Calculated properties

With PBEsol, we obtain for an A-step kink (close-packed edge, square microfacet) on (111) terraces of Co (Fm-3m, cubic) (non-reconstructed (9 7 13) vicinal model, 6.1 Å between kinks, 8.2 Å terraces, Co site with CN = 11 for r_cut = 2.94 Å) an atomic shift from the bulk-truncated position perpendicular to the vicinal plane (positive toward the vacuum) of 0.05 angstrom, an average relative bond-length change Δd/d_bulk of -0.3 %, an occupied d-band center relative to the Fermi level of -2.28 eV and a magnetic moment on the atom of 1.66 μ_B. With PBEsol, we obtain for an A-step kink (close-packed edge, square microfacet) on (111) terraces of Pt (Fm-3m, cubic) (non-reconstructed (659) vicinal model, 9.7 Å between kinks, 9.1 Å terraces, Pt site with CN = 6 for r_cut = 3.32 Å) an atomic shift from the bulk-truncated position perpendicular to the vicinal plane (positive toward the vacuum) of -0.23 angstrom, an average relative bond-length change Δd/d_bulk of -3.9 % and an occupied d-band center relative to the Fermi level of -2.56 eV.